DFT results

MgBeAl3BO8 [Pmn2_1] was studied in r2SCAN, where its net magnetic moment μ equals 0.00 μ_B/atom.
Within r2SCAN, ScNi4In [F-43m] is found to have a net magnetic moment μ of 0.00 μ_B/atom.
Within rev-vdW-DF2, TiNb2WO10 [P21/m] is found to have a net magnetic moment μ of 0.00 μ_B/atom.
TiFeSb [Pnma] was studied in r2SCAN, where its net magnetic moment μ equals 0.00 μ_B/atom.
Within r2SCAN, Zr4AlC2 [Cmcm] is found to have a net magnetic moment μ of 0.00 μ_B/atom.
Within r2SCAN+U, K9Ni5Sn5O19 [P1] is found to have a net magnetic moment μ of 0.00 μ_B/atom.
Within r2SCAN+rVV10, Ru2HfSi [Fm-3m] is found to have a net magnetic moment μ of 0.00 μ_B/atom.
YTcSi2 [Cmcm] was studied in r2SCAN, where its net magnetic moment μ equals 0.00 μ_B/atom.
TlCuSc2SeS3 [P2/m] was studied in r2SCAN+rVV10, where its net magnetic moment μ equals 0.00 μ_B/atom.
Ti9SbS16 [P-3m1] was studied in r2SCAN (remark: the magnetic order is undecided), where its net magnetic moment μ equals 0.03 μ_B/atom.
Within r2SCAN+rVV10, La14Bi4O12S15 [C2/m] is found to have a net magnetic moment μ of 0.00 μ_B/atom.
Within HSE06, In8Ga3AlAs12 [P1] is found to have a net magnetic moment μ of 0.00 μ_B/atom.